Crystal	Space group	Case	Functional	Result	experimental value
Cs2NaScH6	Fm-3m	-	PET-MAD-S 1.6+D3(BJ) (machine-learned potential)	ΔH_f -0.40 eV per atom	-
Ag4Ba3SrTe6	Cm	-	HSE06	ΔH_f -1.23 eV per atom	-
Pt	Fm-3m	-	GGA-PBEsol	electron-phonon coupling constant λ 0.529; conduction-electron mean free path at 300 K 5.950 nm	electron–phonon coupling constant 0.6 (empirical, from tunnelling, Tc and specific heat)
Hf2S6Ti	P-3m1	+2% (0001) biaxial strain, out-of-plane dimension fixed	PBEsol+DMFT	largest long-lived d-shell local moment in the paramagnetic state 0.000 Bohr magnetons; maximum equal-time d-shell moment 1.410 Bohr magnetons	-
K3P	P63/mmc	+1.2% biaxial strain in the (0001) plane	HSE06	calculated smallest direct gap 0.840 eV	-
CdI2-type Te2V	-	-	r2SCAN+D3(BJ)	mean density of states in a window of roughly ±0.4 eV centred on E_F 0.704 states/eV per atom; spin polarization around the Fermi energy 71.44 %; maximum atom-resolved spin moment 1.617 Bohr magnetons	-
BiRb2Te4Y	P2/m	-	r²SCAN	calculated E_gap 1.92 eV	-
CdHgSSe	R3m	-	r²SCAN	ΔH_f -0.50 eV per atom	-